Simulation summary

Lu4TeS5 (Pm) by r2SCAN+D3(BJ) (remark: doubtful: it includes the strain energy of another functional's geometry) => energy of mixing from Lu2Te3 and Lu2S3 in the P21/m structure 16.44 meV/atom